DFT results

crystal & space group & case & method & remark & result \\
\hline
the aqueous cleavage of the Ge-H bond of GeH(GeH3)2-H (a cluster model of germanium) by HF2⁻ & - & 3 further explicit waters, etchant at 1 mol/L, direct path with no adduct & LC-ωPBE-D3(BJ)/SMD//B3LYP-D4 & this method missed its lab check; the change with temperature is unreliable; ωB97M-V's barriers for Ge and SiGe are far above those from measured etch rates & per-bond log10 TST rate (rate in s⁻¹) for 1 M etchant at T = 80 °C -9.4 \\
tetragonal (P42/nmc) Hf$_{0.5}$Zr$_{0.5}$O$_2$ co-doped with 12.5 at.% Y and 12.5 at.% Nb (cation basis) & - & zero pressure, one Hf$_{12}$Zr$_{12}$Y$_4$Nb$_4$O$_{64}$ SQS & r²SCAN & the same calculation in r2SCAN+rVV10 missed its lab check & E − E_Pca2_1 -6.5 meV per formula unit \\
TaSi2 & P6222 & Ag migration by the vacancy mechanism, on Ta's site, paired with a vacancy of Ta & r²SCAN & this method missed its lab check; an upper bound; a lower path may be missing & E$_a$ for diffusion at constant c$_v$ 5.43 eV \\
the reaction Ru(acac)2* + O* → Ru(acac)* + CH3C(O)2CHC(CH3)O* on Ru(0001) & - & acac: acetylacetonate & rev-vdW-DF2 & this method missed its lab check; only an estimate, as no saddle converged & reaction barrier referenced to the separately adsorbed reactants 3.00 eV \\
amorphous HfO$_2$ with 6.7 OH/nm² & - & reaction [C2H5O]* + Hf(NMe2)4 → NMe2* + [C2H5O]Hf(NMe2)3 (Hf(NMe2)4 = tetrakis(dimethylamido)hafnium) at a full inhibitor layer of ethanol (bound by EtOH + OH* → C2H5O* + H2O; 5.9 per nm²), less one molecule per cell,, 1.19 nm² of surface per supercell & HSE06-D3(BJ)//r2SCAN+rVV10 & not checked against measurements; one patch of a glass that a learned potential made & reaction energy to the adsorbed products, relative to the separated reactants -0.71 eV; ΔE, separated reactants → separated products 0.24 eV \\
SiH2F adsorbed on Ir(211) & - & - & rev-vdW-DF2 & this method missed its lab check; a pose with a barely broken bond is lower; some starts fell apart, so it may be short-lived & reaction energy to form it from the gases HF, SiH$_4$ and H$_2$ -2.52 eV \\
Nb_Hf at the 180° domain wall on (010) in polar orthorhombic HfO$_2$ (space group Pca2_1) & - & tetragonal order retained and polar layers in registry across the DW, defect charge +1, site (0, 0, 0) of the nonpolar reference cell, 1 defect/53 Å² of DW, DW propagation by intra-tetrahedral O displacement & r2SCAN on r2SCAN+rVV10 geometries & not checked against measurements & domain-wall propagation barrier in the absence of the defect, at equal wall area 0.282 eV \\
InGaZnO$_4$ in a low-density amorphous state at 5.53 g/cm³ & - & Zn atom (bonded to 4 O at 1.95 to 2.01 Å), quenched structure 6, no defects & LAK on r2SCAN geometries & such values missed their lab check; a learned potential made the glass & QCC C_Q for Zn-67 14.7 MHz \\
titanium disilicide & Fddd & C54 structure, axes b < a < c, in compression along [010], other stresses relaxed & r²SCAN & past the first instability in r2SCAN & lowest normal-mode frequency of a small supercell at 14% compression strain (center-of-mass translations omitted, negative for an unstable mode) -2.49 THz \\
the gas-phase dissociation Zr(MeCp)2(OMe) → Zr(MeCp)2 + OCH3 & - & - & PBE0-D3(BJ)//ωB97X-D3(BJ) & not checked against measurements & BDE at 0 K 4.59 eV \\
non-crystalline Ga$_2$O$_3$ & - & Ga atom (bonded to 5 O; 3.86 Å from the defect) at interstitial H (charge -1; as H on metal; nearest metals Ga at 1.5 Å, Ga at 3.0 Å, Ga at 3.1 Å, Ga at 3.1 Å and Ga at 3.2 Å) & HSE06 on r2SCAN geometries & such values missed their lab check; a learned potential made the glass; usually not the lowest form at this charge & ⁷¹Ga NMR quadrupolar coupling parameter C_Q 15.2 MHz \\
NbIr & P4/mmm & r2SCAN structure & r²SCAN & the lattice has imaginary phonons at 295 K in one or more functionals & ρ₀λ product along a (constant mean free path approximation) 5.72 ×10⁻¹⁶ Ω m²; ρλ along the c axis at constant λ 6.25 ×10⁻¹⁶ Ω m²; ρ×λ figure of merit (constant mean free path, from the isotropic average of the conductivity tensor) 5.89 ×10⁻¹⁶ Ω m² \\
reaction Hf(N(CH3)2)4(NH)* → Hf(N(CH3)2)4* + NH* on Hf/N-terminated HfN(100) & - & - & r2SCAN+rVV10//rev-vdW-DF2 & the same calculation in rev-vdW-DF2 missed its lab check; the program warned about an electronic state & transition-state energy relative to the adsorbed reactant 2.11 eV \\
gallium nitride & P6$_3$mc & O replacing N at a mixed edge–screw threading dislocation with an a+c Burgers vector, b = 1/3⟨11-23⟩, line direction [0001], slip plane (1$\bar{1}$00), lowest-energy core found, one defect every 10.4 Å along the line & r²SCAN & - & nearest-neighbour distance of O in the bulk, charge state +1 2.03 Å; Löwdin atomic charge on O in the bulk (q = +1) -0.66 e \\
reaction HCl* + O* → OH* + Cl* on Al-terminated γ-TiAl(110) & - & - & harmonic transition-state theory on optB88-vdW//rev-vdW-DF2 & the same calculation in rev-vdW-DF2 missed its lab check on barriers; a lower minimum than the products' lies just after the saddle & log10 of the backward rate constant in site⁻¹ s⁻¹ at 300 °C and unit coverages 10.6 \\
H-terminated Si(111) (one H per surface Si atom) & - & etch step (*Si)GeH3 + H2O(g) → *SiH + GeH3(OH)(g) (H2O breaking the last Ge-Si back bond), simulation box with 1.15 nm² in-plane area & r2SCAN+rVV10 & this method missed its lab check on barriers & E(TS) − E(adsorbed reactants) 1.78 eV; relative TS energy (separated reactants = 0) 1.66 eV; reverse activation barrier with respect to the adsorbed final state 1.48 eV; largest forward energy span between any two states of the reaction profile, including desorption 1.78 eV \\
bare NiAl(110) & - & Al atom (bonded to 3 N, and to Ni of the surface) of intact adsorbed Al(NMe2)3, coverage 1.08 per nm² & r2SCAN ΔSCF on r2SCAN+rVV10 geometries & not checked against measurements & core-level Al 2p3/2 binding-energy shift (relative to Al bonded to 3 N in gaseous Al(NMe2)3, after adding the adsorbate-free surface's work function) -0.93 eV; initial-state part of the Al 2p3/2 shift (relative to Al bonded to 3 N in gaseous Al(NMe2)3, after adding the adsorbate-free surface's work function) 1.52 eV; final-state (screening) part of the Al 2p3/2 shift (relative to Al bonded to 3 N in gaseous Al(NMe2)3, after adding the adsorbate-free surface's work function) -2.45 eV \\
CH$_3$CH(CH$_2$)OH* → CH$_3$C(CH$_2$)OH* + H* on Rh(111) & - & - & harmonic transition-state theory on RPBE//rev-vdW-DF2 & - & log10 k$_f$(200 °C) in s⁻¹ 7.4; log10 k$_f$(300 °C) in s⁻¹ 8.4; log10 k$_f$(400 °C) in s⁻¹ 9.2; log10 of the backward rate constant in site⁻¹ s⁻¹ at 300 °C and unit coverages 7.1 \\
(0001) surface of α-quartz (SiO$_2$) with 9.7 geminal silanol groups per nm² & - & C atom (in CF2; bonded to 2 F, and to O and Si of the surface) of reacted CF2 (turned into CHF2O (with OH from the slab, on Si)), surface concentration Γ = 0.70 nm⁻² & r2SCAN on r2SCAN+rVV10 geometries & other products may be lower & ground-state Bader charge of C 1.16 e; Bader atomic charge q(C) in the core-hole final state, hole charge counted 0.51 e; core-hole-induced increase in the adsorbate's Bader electron count (overestimates CT) 0.81 \\
the reaction Al(CH3CH(CH2)CH3)Cl2* → AlCl2* + CH3CH(CH2)CH3* on Al/Sc-terminated Al3Sc(111) & - & - & r2SCAN+rVV10//rev-vdW-DF2 & the same calculation in rev-vdW-DF2 missed its lab check & transition-state energy relative to the adsorbed reactant 0.92 eV; E$_a$,app (from the gas-phase reactant) -1.05 eV \\
gaseous IrOCl & - & name: chlorooxoiridium & ωB97M-V//ωB97X-D3(BJ) & - & ground state multiplicity M 1 \\
the third transition state in the aqueous cleavage of the Si-N bond of Si(NHSiH3)F2-NHSiH3 (a cluster model of silicon nitride) by HF2⁻ & - & 3 further explicit waters, etchant at 1 mol/L, associative path; at this point: Si-F forms & B3LYP-D4/C-PCM & - & length of the Si–N bond to the leaving group 1.724 Å; magnitude of the imaginary wavenumber 85 cm^-1; d(Si–F) of the forming bond 2.750 Å; angle of the bond being formed to the leaving-group bond 176 deg \\
gaseous iPr-amd⁻ & - & singlet, anion of: the neutral radical of the N,N'-diisopropylacetamidinato ligand & ωB97X-D3(BJ) & - & minimum Hirshfeld group charge q(CH$_3$) -0.06 e; most positive Hirshfeld fragment charge of any CH$_3$ unit -0.05 e; Hirshfeld charge on the C atom not bonded to H 0.03 e; least positive nitrogen partial atomic charge (Hirshfeld) -0.34 e; highest q$_{Hirshfeld}$ among the N atoms -0.31 e; net charge on each CH group from Hirshfeld population analysis -0.03 e \\
anatase phase of TiO$_2$ & - & (001) film strained 50% of the way to the lattice of CaRuO3, space group I41/amd, the ideal anatase cell's axes a ≤ b & r2SCAN+rVV10 & not checked against measurements & lattice parameter a 3.796 Å; b lattice parameter 3.796 Å; c lattice parameter 9.453 Å; V/Z 34.05 Å³ \\
amorphous SiCN:H with a hydrogen content of 21 at.% (simulation cell Si$_{46}$N$_{32}$C$_{26}$H$_{28}$) & - & reaction Si-C + NH3 → Si-NH2 + H-C of one molecule with one Si-C bond, at one 1.91 Å bond picked as typical, with the attacked Si bonded to 2 N and 2 C, and the leaving C to 4 Si at angles of 98°, 118° and 137° to the bond, with the molecule beside it, before it reacts & r2SCAN+rVV10 & the glass is a bond-switching model & Bader atomic charge Q of the attacked silicon centre 2.79 e; net Bader charge on the departing C -2.70 e; Bader charge of the nitrogen from the molecule -1.21 e; QTAIM charge of the transferred H atom 0.41 e \\
zinc-blende gallium phosphide & F$\bar{4}$3m & complex of a H interstitial defect and a Ga vacancy ($\mathrm{H_{i}}$–$\mathrm{V_{Ga}}$), energetically preferred configuration in each charge state & r²SCAN & not checked against measurements & (0/-) defect level above the top of the valence band 0.32 eV; rate of change with pressure of E$_T$ − E$_V$ for the (0/-1) level -14 meV/GPa; pressure coefficient of E$_C$ − ε(0/-1) -5 meV/GPa \\
amorphous indium gallium zinc oxide with an atomic ratio of In:Ga:Zn = 2:1:1 & - & O atom (bonded to 1 In and 2 Ga; 2.84 Å from the defect) at an O vacancy (charge 0; the missing O was bonded to 1 In, 1 Ga and 1 Zn; nearest metals Ga at 1.5 Å, In at 1.7 Å, Zn at 2.0 Å, Ga at 3.1 Å and Zn at 3.5 Å) & r²SCAN & not checked against measurements; a learned potential made the glass; with the core hole its sign may differ & initial-state O 1s core-level binding energy shift relative to the O average in the defect-free film 0.33 eV; defect-induced initial-state shift in the O 1s binding energy of the same atom -0.10 eV \\
interstitial H near the interface of pseudomorphic Al0.25Ga0.75N on GaN(0001) & - & 2.5 Å into the GaN from interface 2, the N face, (000-1), of GaN against Al0.25Ga0.75N, bonded to 1 N at charge +1, bonded to 3 Ga at charge -1, Fermi level at the VBM of GaN, against H2 molecules & HISS & one site in one model; not checked against measurements & E^f (q = +1) -1.16 eV; E^f (q = 0) 3.13 eV; E^f (q = -1) 5.52 eV \\
GeSi$_3$ & P$\bar{4}$m2 & substitutional Y impurity at the Si site ($\mathrm{Y_{Si}}$), chemically ordered alloy, 2g lattice site, coordination shell of 2 Si and 2 Ge with mean radius 2.38 Å & DD-RSH-CAM & a charge may not be stable; this method missed its lab check on levels & zero-phonon line (ZPL) for electron capture at q = 0 0.64 eV \\
HfO$_2$ (Pbcn, SG 60) with beryllium at 6.25% of cation sites, charge neutrality being kept by oxygen vacancies at 3.12% of oxygen sites & - & zero pressure, one Hf$_{30}$Be$_2$O$_{62}$ SQS & HSE06 on r2SCAN+rVV10 geometries & not checked against measurements & E − E_Pca2_1 8.1 meV per formula unit \\
monoclinic ZrO2(010) between TiN(001) electrodes with 5.5 more O per nm² & - & O atom (bonded to 1 Ti at 1.98 Å and 2 Zr at 2.08 to 2.17 Å; 0.9 Å from the defect's centre; 2.0 Å into the monoclinic ZrO2(010) from the electrode's outer plane) at an O vacancy (2.0 Å into the monoclinic ZrO2(010) from the electrode's outer plane) in a stack & PBEsol ΔSCF on r2SCAN geometries & atoms' shifts narrowly missed their lab check; one small model of the interface; includes a wider rearrangement of the stack; atoms move off their sites; the defect has rebonded away from its first site; the oxide's binding energies are probably too high & Fermi-level-referenced O 1s binding energy (calibrated with one measured line) 530.37 eV \\
180° domain wall parallel to (10$\bar{1}$0) in MgSe (wurtzite, P6_3mc) & - & zigzag inversion domain boundary of IDB* type, (0001) biaxial strain of -3% & r2SCAN+rVV10 & not checked against measurements & domain-wall energy 106 mJ/m²; Peierls energy barrier for one-step translation of the whole domain wall 245.9 mJ/m²; lattice depinning field of the domain wall moving as a whole, 0 K 27 MV/cm; polarization difference across the domain wall 112.4 μC/cm² \\